DFT results

| Compound | Symmetry | Method | Calculated minimum direct band gap [eV] | Calculated fundamental gap including spin–orbit effects [eV] | Calculated minimum direct band gap with spin-orbit coupling [eV] |
|---|---|---|---|---|---|
| TlCaSeCl | R3m | hybrid DFT (HSE06) | 3.44 | 2.94 | 3.28 |